DFT results

Within r2SCAN, Er5Pd2In4 (Pbam) is found to have a Fermi-level density of states of 0.56 per eV per atom.
Within r2SCAN, HfAl₂Sr₃O₉ (#164) is found to have a Sr-4d N(E_F) per eV per Sr atom of 0.035, an Al-3p N(E_F) per eV per Al atom of 0.006, a Hf-5d N(E_F) per eV per Hf atom of 0.017 and an O-2p N(E_F) per eV per O atom of 0.52.
Within r2SCAN, ZnAu₅ (#65) is found to have a ratio of absorption cross-section to particle volume for a small sphere suspended in water at wavelengths of 400 to 700 nm of 29 μm²/μm³ and a ratio of absorption cross-section to particle volume for a small sphere suspended in water at wavelengths of 700 to 1350 nm of 1.6 μm²/μm³.
Within r2SCAN+rVV10, SnCd₃Br₈ (#166) is found to have a ⟨q_Bader⟩(Cd) of 1.08 e, a ⟨q_Bader⟩(Sn) of 1.18 e and a ⟨q_Bader⟩(Br) of -0.55 e.
Within r2SCAN+rVV10, HoCaNaBr₆ (#163) is found to have an effective mass of electrons in the (001) plane of 1.1 mₑ and an electron mass parallel to the c-axis of 5.2 mₑ.
MnCo₂Na₃O₆ (#12) was studied in r2SCAN+U, where its Co–O nearest-neighbor distance equals 1.93 angstrom, its Mn–O nearest-neighbor distance equals 1.96 angstrom and its Na–O nearest-neighbor distance equals 2.25 angstrom.
Within r2SCAN, AgBS2O8 (P4/ncc) is found to have an Ag-site V_zz of -1.38 ×10²¹ V/m², an EFG asymmetry parameter η at the Ag site of 0.00, a B-site V_zz of -0.104 ×10²¹ V/m², an EFG asymmetry parameter η at the B site of 0.00, a B quadrupolar coupling constant C_Q (absolute value) of 0.102 MHz and a frequency of the uppermost B NQR line of 0.051 MHz.
RhSrAsF (#129) was studied in r2SCAN, where its position of the reflectivity dip equals 740 nm and its reflectance at the dip minimum equals 20 %.